Computed values

formula & symmetry & case & functional & remark & result \\
\hline
low-density non-crystalline InGaZnO$_{4}$ (mass density 5.24 g/cm³) & - & O atom (bonded to 2 Ga and 1 Zn at 1.83 to 1.98 Å), quenched sample no. 7, free of defects & LAK on r2SCAN geometries & such values missed their lab check; a learned potential made the glass & quadrupole coupling C_Q of ¹⁷O 5.29 MHz \\
an extra Ir atom in amorphous Ni55W45 & - & relaxed from the largest voids, mean over sites & PBEsol on r2SCAN geometries & the same calculation in r2SCAN missed its lab check; a learned potential made the glass; single hops understate the barrier to diffusion & barrier of the easiest single hop 2.29 eV \\
amorphous Si$_{3}$N$_{4}$, surface groups: 4.3 NH$_{2}$/nm² + 4.3 NH/nm² & - & reaction NH2* + PhCOOH → C7H5O2* + NH3 (PhCOOH = benzoic acid), surface cell area 1.16 nm² & rev-vdW-DF2//r2SCAN+rVV10 & r2SCAN+rVV10 missed its lab check on barriers; its edge-sharing tetrahedra may be unusually reactive; one patch of a glass that a learned potential made; the slab has a lower form & activation barrier (from the adsorbed state) 0.88 eV; transition-state energy (relative to the separated reactants) -0.21 eV \\
Ir(111) surface with a 1/4 ML (2×2) oxygen overlayer in fcc hollow sites & - & surface Ir atom (bonded to 9 Ir, and to F of the adsorbate; 1.2 Å below the adsorbate-free surface's top heavy atom) beside reacted CF (split into CO (with O from the slab, on Ir) and F (on Ir)), 0.98 nm⁻² coverage & RPBE ΔSCF on r2SCAN+rVV10 geometries & its lab check passed, but had no case like this; other products may be lower & core-level Ir 4f7/2 binding energy (from the Fermi level, calibrated to one measured line) 61.02 eV; core-level Ir 4f7/2 binding-energy shift (relative to the substrate's own line) 0.21 eV \\
HfO$_{2}$ on Si(001) with an interfacial SiO$_{2}$ layer & - & Si atom (bonded to 1 O at 1.64 Å and 3 Si at 2.43 to 2.56 Å; 1.5 Å from the defect's centre; 0.1 Å into the Si from the Si/SiO2 interface at the channel's lower face) at an O vacancy (charge 0; 1.3 Å into the amorphous SiO2 from the Si/SiO2 interface at the channel's lower face) in a stack & PBEsol ΔSCF on HSE06 geometries & atoms' shifts narrowly missed their lab check; one small model of the interface; the frozen core made Si's shifts 12% too large in test molecules & core-level Si 2p binding-energy shift (relative to the mean line inside the Si without the defect) 1.27 eV; initial-state part of the Si 2p shift (relative to the mean line inside the Si without the defect) 1.04 eV; final-state (screening) part of the Si 2p shift (relative to the mean line inside the Si without the defect) 0.23 eV \\
gallium nitride (GaN) & - & lithium at the gallium position ($\mathrm{Li_{Ga}}$), -2 charge state, excluding phonon scattering by free carriers, isotropic average & HSE06 (partly with r2SCAN force constants) + T-matrix and Boltzmann transport & the same calculation in r2SCAN missed its lab check on dopants that give free carriers; the defect's scattering is probably a little low & threshold defect concentration (lowering the lattice thermal conductivity at 300 K by 10%) 9.8e+18 cm⁻³; threshold defect concentration (lowering the lattice thermal conductivity at 300 K by 50%) 1.4e+20 cm⁻³ \\
gaseous IrS⁺ & - & quintet, cation of: iridium monosulfide & ωB97M-V//ωB97X-D3(BJ) & the triplet is spin-contaminated, so the true gap may differ much & electronic energy of the triplet relative to the quintet 0.40 eV \\
free pair of neutral boron and nickel atoms & - & zero of energy at infinitely separated atoms, lowest electronic state obtained & scalar-relativistic PBE0 & not checked against measurements & interaction energy (1.4 Å apart) -1.774 eV \\
free-standing (001) slab of polar orthorhombic (Pca21) ZrO$_{2}$ with 6 cation layers & - & clean slab at -1.5% equibiaxial strain, polar axis along [001], surfaces named for the initial (as-cut) polarization direction & HSE06 on r2SCAN+rVV10 geometries & not checked against measurements & energy of the equally strained crystal that it was cut from relative to the bulk monoclinic (P21/c) phase without strain 81.1 meV per cation \\
gas-phase dissociation InCl2(dmp)⁺ → InCl2⁺ + dmp & - & dmp: 3-dimethylaminopropyl & ωB97M-V//ωB97X-D3(BJ) & not checked against measurements & dissociation energy at 0 K 3.30 eV \\
gaseous triethoxoantimony (Sb(OEt)3) & - & O atom (bonded to C and Sb; one of 3 alike), single molecule in vacuum & r2SCAN on r2SCAN+rVV10 geometries & - & Bader charge of O (ground state) -1.19 e; Bader charge of O (with the core hole, counting its charge) -0.69 e; range of the initial-state O 1s shifts over the like atoms (highest less lowest) 0.05 eV \\
free pair of neutral hydrogen and antimony atoms & - & energy: CM frame, scattering: classical, potential: repulsive part, state: lowest found & scalar-relativistic PBE0 & not checked against measurements & momentum-transfer cross section (at 100 eV) 1.18 Å²; momentum-transfer cross section (at 300 eV) 0.550 Å²; momentum-transfer cross section (at 1000 eV) 0.204 Å²; momentum-transfer cross section (at 3000 eV) 0.0654 Å² \\
the reaction SiH2OC(CH3)(CHC(CH3)(O))* → SiHOC(CH3)(CHC(CH3)(O))* + H* on Ni(111) & - & - & optB88-vdW//rev-vdW-DF2 & not checked against measurements & reaction energy (each species adsorbed separately) -0.39 eV \\
polar dissociation of an isolated MoO$_{2}$ClBr molecule to MoO$_{2}$Cl⁺ and Br⁻ by electron impact & - & - & r2SCAN-D4//ωB97X-D3(BJ) & not checked against measurements & thermochemical threshold energy at 0 K 9.68 eV \\
F/α-cristobalite SiO$_{2}$(101) at a coverage of 4.9 nm⁻² & - & etch step (*O)2SiF2 + HCl(g) → (*O)SiClF2 + *OH (HCl breaking the Si-O back bond; once the site has reacted with 1 HF), cell area 1.63 nm² & r2SCAN+rVV10 & charges from the smooth valence density & total Bader charge of the atoms that came from the gas (at the transition state) -0.04 e; total Bader charge of the atoms that came from the gas (with the products adsorbed) -0.04 e \\
PdSn & Pnma & crystal structure from r2SCAN, cell edges b, a, c in order of increasing length & r2SCAN with spin–orbit coupling + Boltzmann transport with a constant mean free path & the same calculation in r2SCAN missed its lab check & apparent carrier density from the size of the mean Hall coefficient at 295 K 4.04 ×10²² cm⁻³; Hall mobility at 295 K per nm of mean free path 0.911 cm²/(V s) \\
isolated Ru atom on defective free-standing ML 1T-HfSe$_{2}$ (one V_Se, upper Se sublayer) & - & - & r2SCAN+rVV10 & this method missed its lab check; may not be converged & binding energy (at its deepest site, against the free atom, positive if bound) 5.42 eV; energy relative to the free atom (at the transition state for passing through) -4.24 eV; energy relative to bulk Ru (at its deepest site) 1.25 eV; energy relative to bulk Ru (at the transition state for passing through) 2.43 eV; energy relative to an adatom on the pristine sheet (at its deepest site) -1.09 eV; energy relative to an adatom on the pristine sheet (at the transition state for passing through) 0.09 eV \\
uncovered (110) face of tungsten & - & Al atom (in C2H6Al; bonded to 2 C, and to 4 W of the surface) of reacted AlMe2Cl (split into C2H6Al (on W) and Cl (on W)), 0.88 nm⁻² coverage & RPBE ΔSCF on r2SCAN+rVV10 geometries & its lab check passed, but had no case like this; its calibration, in a metal, may not carry over; other products may be lower & core-level Al 2p3/2 binding energy (from the Fermi level, calibrated to one measured line) 72.31 eV \\
aqueous species Ru(N$_{2}$H$_{4}$)(H$_{2}$O)$_{5}$³⁺ & - & octahedral, doublet, ligand bound by 1 amine N; ligand, in any protonation state: hydrazine & ωB97M-V/SMD//B3LYP-D4 with no outer waters & - & Wiberg bond order from Ru to the ligand's amine N 0.49; lowest Wiberg bond order from Ru to water 0.28; highest Wiberg bond order from Ru to water 0.43 \\
gas-phase reaction Hf(NMe2)3(NC4H8) → Hf(NMe2)3 + NC4H8 & - & NC4H8: pyrrolidino & a collision-limit estimate on r2SCAN-D4//PBE0-D3(BJ) & not checked against measurements & log10 of an upper bound on the high-pressure rate constant in s⁻¹ (200 °C) -20.1; log10 of an upper bound on the high-pressure rate constant in s⁻¹ (300 °C) -13.1; log10 of an upper bound on the high-pressure rate constant in s⁻¹ (400 °C) -8.2 \\
gaseous isoprene & - & name: 2-methyl-1,3-butadiene & B2GP-PLYP-D3(BJ)//ωB97X-D3(BJ) & - & vertical ionization energy 8.82 eV; adiabatic ionization energy 8.61 eV \\
silver (Ag) & Fm-3m & atomic chlorine adsorbed on the (111) surface, surface: unreconstructed (557), step type: A, terrace width: 14.1 Å, step length per Cl: 8.6 Å, site: fcc hollow at step, coordination: 1 Ag (edge) + 2 Ag (terrace) & RPBE on rescaled PBEsol geometries & not checked against measurements & energy relative to its best terrace site -0.02 eV \\
the gas-phase reaction LaCp2(NCO) → LaCp2 + NCO & - & - & a collision-limit estimate on r2SCAN-D4//PBE0-D3(BJ) & not checked against measurements & log10 of an upper bound on the high-pressure rate constant in s⁻¹ (200 °C) -37.5; log10 of an upper bound on the high-pressure rate constant in s⁻¹ (300 °C) -27.9; log10 of an upper bound on the high-pressure rate constant in s⁻¹ (400 °C) -21.2 \\
reaction [In(HO$_{2}$)(H$_{2}$O)$_{5}$]²⁺ ⇌ [In(HO$_{2}$)(OH)(H$_{2}$O)$_{4}$]⁺ + H⁺ in aqueous solution & - & ligand, in any protonation state: peroxide & r2SCAN-D4/SMD//B3LYP-D4 with 12 explicit outer waters & the same calculation in ωB97M-V/SMD missed its lab check; the method's mean absolute error on like measurements is 2.6 log units & pKa at 25 °C 3.0 \\